First-principles data

* B at the Cu/β-Si₃N₄ coincidence phase boundary, (111) plane of Cu against (0001) plane of β-Si₃N₄, most stable site, one solute atom per 0.50 nm², matched at 9:1 surface cells, rotated by 0°, Si3N4 strained by -0.3% and -0.3%: r2SCAN (remark: an idealized interface, with no sites tried inside the Si3N4) smallest B-Cu spacing around the B solute 1.99 Å, smallest B-Si spacing around the B solute 2.09 Å, q_Bader of the B solute -0.72 e, atomic volume of the B solute (Voronoi) 9.5 Å^3
* B at the Σ5 (210)[001] symmetric tilt grain boundary in fcc Cu, most stable site, one solute atom per 0.86 nm²: r2SCAN smallest B-Cu spacing around the B solute 2.09 Å, q_Bader of the B solute -0.34 e, atomic volume of the B solute (Voronoi) 8.6 Å^3